Hf2Ti2NbN5 (space group No. 44), (010) face, 6.6 Å thick film by PBE => vacuum work function 2.60 eV
SnBiSbTe4 (space group No. 160) by r2SCAN+rVV10 (remark: doubtful: it includes the strain energy of another functional's geometry) => enthalpy of formation -0.23 eV/atom
NbMoS4, atomically thin sheet by r2SCAN => electronic DOS in a window of about ±0.4 eV centered on the Fermi energy 0.424 states/eV per atom
MgZn2S3 (space group P3m1), (11-20) surface, 7.7 Å film by PBEsol => electron affinity (EA) 3.47 eV
Ga2Se3, (010)-cut slab, thickness ~12 Å, Te replacing the outermost Se atoms by HSE06@PBE => calculated energy band gap 1.91 eV
BaSeS (space group No. 9), (010) face, 7.4 Å thick film by PBE0@PBE => electron affinity (EA) 2.08 eV
ZrTiO4 (space group C2/m) by PBEsol => separation of the closest pair of atoms 1.920 Å
ordered In0.5Al0.5Sb (space group No. 156), (11-20) face, 8.9 Å thick film by HSE06@PBE => VBM depth below vacuum 5.16 eV
SiGeN2O (space group No. 9) by LDA (remark: doubtful: it includes the strain energy of another functional's geometry) => ΔE_mix vs. Cmc21 Ge2N2O and Cmc21 Si2N2O 0.305 meV atom⁻¹
Ba2TiSnO6 (space group No. 225) by rigid-ion Morse (force field) => average volume per atom 13.4 Å^3/atom
HfO2 (space group P42/nmc), (100) surface, 7.2 Å film by PBE => ⟨dNN⟩ 2.015 Å, slab thickness between the outermost nuclei 5.663 Å, separation of the closest pair of atoms 2.001 Å
trigonal LiNbO3, (11-20) face, 5.1 Å thick film by PBEsol => calculated energy band gap 3.59 eV; vs experimental value: bulk LiNbO3 (R3c): optical gap 3.8 eV (single crystal, approximate, absorption edge at 330 nm)
Ti2CN (space group No. 166), neutral V_Ti defect, periodic cell with 28 atoms by r2SCAN => electronic DOS in a window of about ±0.4 eV centered on the Fermi energy 0.208 states/eV per atom
TiMo2RuN2 (space group No. 44) by PBEsol => unit-cell edge length a 4.173 Å, lattice constant b 4.179 Å, unit-cell parameter c 7.939 Å, density ρ 8.847 g/cm3, ⟨dNN⟩ 2.057 Å, separation of the closest pair of atoms 2.009 Å
Ge2Si5C (space group No. 82), neutral Ge_C defect, pure-element reservoirs, 32-atom supercell by r2SCAN => ΔEf 0.72 eV
ordered InSe0.5S0.5 (space group No. 156) by r2SCAN+D3(BJ)-ATM => G_VRH 15.33 GPa, Hill Young's modulus EH 38.71 GPa, second-order elastic constant C11 74.84 GPa, second-order elastic constant C12 25.56 GPa, second-order elastic constant C13 11.39 GPa, second-order elastic constant C33 29.46 GPa
Ni2AlAs (space group Pmc21) by PBEsol => unit-cell edge length a 3.563 Å, lattice constant b 5.569 Å, unit-cell parameter c 5.251 Å, density ρ 6.990 g/cm3, ⟨dNN⟩ 2.337 Å, separation of the closest pair of atoms 2.296 Å
In3GaSe3S (space group P3m1), neutral S-on-Se antisite (site 3 of 3), 32-atom cell by HSE06@PBE => calculated largest Eg near the Fermi energy 1.187 eV, calculated electronic gap between occupied and empty levels 1.187 eV
SnGeSi3 (space group R3m), P substituting for Si (site 2 of 6), 1 in 18 by PBEsol (remark: doubtful: it relaxed to a cell whose proportions differ from the given one's by over 8%) => electronic DOS in a window of about ±0.4 eV centered on the Fermi energy 0.146 states/eV per atom
CsRbSnBr3I3 (space group No. 5) by PBEsol => average distance between Cs and its 12 nearest neighbours 3.953 Å, average distance between Rb and its 12 nearest neighbours 3.953 Å
6H-SiC (space group P63mc), neutral Si-on-C antisite (site 1 of 3), 48-atom cell, C-rich by PBEsol => ΔEf 5.13 eV
ZrMo2WTe8 (space group No. 6) by rVV10 => average volume per atom 27.3 Å^3/atom
omega-Ti, (11-20) face, 4.5 Å thick film by PBEsol => vacuum work function 3.99 eV; vs experimental value: Ti (P63/mmc): work function 4.33 eV (approximate)
ordered Mo0.25W0.75Te2 (space group No. 6) by rev-vdW-DF2 => enthalpy of formation -0.12 eV/atom